Computed values

crystal; case; theory; substitutional energy [eV]
Zr₂InN MAX phase; Bi_In, 1 in every 8 substituted; PET-OMat-S (machine-learned potential); 0.32